Calculations on the reaction (CH3)3CNH2* → CH3C(CH2)(CH3)NH2* + H* on Ru(0001) precovered with 9.8 O per nm² (1.02 nm² cell) with harmonic transition-state theory on RPBE//rev-vdW-DF2 (remark: any barrier to entering the layer is left out; may be too fast, as any rise to the separated fragments isn't counted) yield a log10 of the probability of reaction per impinging gas molecule at 300 °C, provided the layer does not block it of -11.8.
Calculations on the reaction Mo(C6H6)(CO)3* → Mo(cyclo[CCHCHCHCHCH])(CO)3* + H* on the (110) surface of Mo precovered with 9.1 NH per square nanometre (surface cell area 1.75 nm²) with harmonic transition-state theory on rev-vdW-DF2 (remark: this method missed its lab check on clean surfaces' barriers; the barrier may be too high, as the path starts above the reactants' lowest state; counts from the reactant's rearranged layer; the top may be too high, as its layer is in a higher form than the reactant's; may be too fast, as any rise to the separated fragments isn't counted) yield a log10 of the probability of reaction per impinging gas molecule at 300 °C, provided the layer does not block it of 0.0.
Calculations on the reaction Ir(EtCp)(chd)* → Ir(cyclo[C(CH2CH2)CHCHCHCH])(chd)* + H* on Ir(100) (chd: 1,3-cyclohexadiene) with harmonic transition-state theory on r2SCAN+rVV10//rev-vdW-DF2 (remark: the same calculation in rev-vdW-DF2 missed its lab check on barriers) yield a log10 γ at 300 °C, γ = reaction probability per gas-surface collision of 0.0.
Calculations on the reaction RhCp(CO)2* → RhCp(CO)* + CO* on Rh(211) precovered with 7.9 O per nm² (1.78 nm² cell) with harmonic transition-state theory on rev-vdW-DF2 (remark: this method missed its lab check on clean surfaces' barriers; the barrier may be too high, as the path starts above the reactants' lowest state; the layer rearranges into a higher form than its reference, and a lower one may exist; may be too fast, as any rise to the separated fragments isn't counted) yield a log10 of the probability of reaction per impinging gas molecule at 300 °C, provided the layer does not block it of 0.0.